WSi2 [I4/mmm], freestanding 1.36-nm-thick (110)-oriented thin film, 6-atomic-layer film with current flowing along [1-10] at 300 K; RPBE on rescaled r²SCAN geometries (remark: not checked against measurements); ballistic conductance per width G/W at -0.2 eV relative to the Fermi level: 7.33 G₀/nm; ballistic conductance per width G/W at -0.1 eV relative to the Fermi level: 7.48 G₀/nm; ballistic conductance per width G/W at +0.1 eV relative to the Fermi level: 7.82 G₀/nm; ballistic conductance per width G/W at +0.2 eV relative to the Fermi level: 7.86 G₀/nm
+2 charged peroxide defect (self-trapped holes) in melt-quenched amorphous InGaZnO4 (3 K/ps), residing within a few Å of oxygen at the upper edge of the valence band, initially 1.89, 1.94, 1.99 and 2.10 Å from its bonded zinc atoms; HISS (remark: a learned potential made the glass; not checked against measurements, and a related check on crystals missed; one site in one model); (+2/0) CTL below the CBM: 1.83 eV; (+2/0) CTL above the VBM: 1.56 eV
gallium-doped tetragonal ZrO2 (space group P42/nmc) with Ga on 6.25% of its cation sites and compensating vacancies on 1.56% of its O sites, polar-phase (001) in-plane lattice, ε∥ = +1%, this phase in its lowest-energy epitaxial orientation, single quasirandom Zr30Ga2O63 supercell; r²SCAN+rVV10 (remark: the tetragonal cell is distorted, and is tetragonal only on average); average transverse effective charge Z*T of Ga: 3.33 e; average transverse effective charge Z*T of Zr: 5.33 e; average transverse effective charge Z*T of O: -2.64 e
2H-MoTe2 [P63/mmc], antimony incorporated on the molybdenum sublattice; HSE06 hybrid DFT (remark: this method missed its lab check on levels); zero-phonon line for electron capture in charge state 0: 0.69 eV
the gas-phase dissociation SnHEt → SnEt + H; B2GP-PLYP-D3(BJ)//ωB97X-D3(BJ) (remark: not checked against measurements); bond dissociation energy (BDE) at 0 K: 2.52 eV
a single Mo adatom on Rh(111); DFT (PBEsol) (remark: the same calculation in r2SCAN+rVV10 missed its lab check on metal adatoms); Eb of the adatom relative to the free atom (negative = bound): -5.668 eV
the gas-phase ion-pair formation e⁻ + MeNHNH2 → NHMe⁺ (rearranged) + NH2⁻ + e⁻, parent molecule: methylhydrazine; CCSD(T)//ωB97X-D3(BJ) (remark: not checked against measurements); thermochemical threshold at 0 K: 7.89 eV
O vacancy with added Cl near the amorphous HfO2/amorphous In2O3 interface, d_int = 2.0 Å (in a-HfO2, from interface #1); HSE06 hybrid DFT (remark: one site in one model); total spin magnetisation in charge state +1: 0.00 Bohr magnetons; length of the shortest bond formed by the Cl atom, with Hf, charge state +1: 2.517 Å; intrinsic atomic orbital (IAO) partial charge of Cl in charge state +1: -0.14 e
Ti(OiPr)4 adsorbed on Ge(100)-(2×1), with one H on each dimer atom, associative (non-dissociative) adsorption at 0.39 nm⁻²; RPBE-D3//r²SCAN+rVV10 (remark: not checked against measurements); E_slab+ads − E_slab − E_ads,free: -0.73 eV
thermal ALD of Mo on Mo(110) from MoOCl3, then H2O, doses: 10 Pa for 2 s then 100 Pa for 10 s, with 5 s purges; a mean-field microkinetic model on r²SCAN+rVV10//rev-vdW-DF2 (worse than guessing on published processes) (remark: this model missed its lab check; saturation is unsure, as dense layers rebuild the surface; no growth of Mo, with solid MoO2 favoured; that may be false, as this functional puts deposition too far uphill); net growth per cycle (GPC) of Mo at 100 °C: 0.00 atoms/nm²; net growth per cycle (GPC) of Mo at 200 °C: 0.00 atoms/nm²; net growth per cycle (GPC) of Mo at 300 °C: 0.00 atoms/nm²; net growth per cycle (GPC) of Mo at 400 °C: 0.00 atoms/nm²
H atom transfer from adsorbed CH3N(CH3)CH2CH2NCH3 to the Si-terminated CoSi2(111) surface, leaving CH3N(CH3)CH2CH2NCH2*; harmonic transition-state theory on r²SCAN+rVV10//rev-vdW-DF2 (remark: the same calculation in rev-vdW-DF2 missed its lab check on barriers); log10 of the forward rate coefficient in s⁻¹ at 200 °C: 0.9; log10 of the forward rate coefficient in s⁻¹ at 300 °C: 3.1; log10 of the forward rate coefficient in s⁻¹ at 400 °C: 4.6; log10 of the reverse rate coefficient in s⁻¹ per surface site at 300 °C, for unit coverages of the reacting species: 5.5
wurtzite AlN co-doped with Zn (8.33% of cation sites) and Hf (8.33% of cation sites), (0001) film, εxx = εyy = -3%, single SQS cell (Al40Zn4Hf4N48); r²SCAN+rVV10; mean in-plane Born effective charge of Al (plane normal to c): 2.57 e; mean Z*zz of Al (z ∥ c): 2.70 e; mean in-plane Born effective charge of Zn (plane normal to c): 1.71 e; mean Z*zz of Zn (z ∥ c): 1.96 e; mean in-plane Born effective charge of Hf (plane normal to c): 3.58 e; mean Z*zz of Hf (z ∥ c): 4.06 e